Computed values

Task: estimate the DFT-r2SCAN result for the (101) surface of NbSiSb (P4/nmm) (ending in Sb over Si).
Answer: surface energy 1.65 J/m²

Task: estimate the DFT-r2SCAN result for the monoclinic AlRuO4(010) surface (#14) (terminated by 2 O over AlRu).
Answer: outer atoms move out from slab middle (O) 0.06 Å

Q: What does DFT-HSE06 give for substitutional chlorine on the fluorine site (ClF) in rhombohedral RhF3 (#167)?
A: The transition level above valence band (+1/0) is 0.07 eV and the transition level below conduction band (+1/0) is 3.08 eV.

Q: What does DFT-r2SCAN give for the fcc Ca(111) surface (terminated by Ca over Ca)?
A: The outer atoms move out from slab middle (Ca) is -0.05 Å.